Calculated properties

Task: estimate the GW (G0W0 from HSE06) result for C4H9PO4Se in Pc (at 4 GPa).
Answer: computed smallest direct gap 7.063 eV

Task: estimate the DFT-LDA result for C6Cl4O6Ru2 in C2/m (under 2 GPa pressure).
Answer: volume 15 Å³ per atom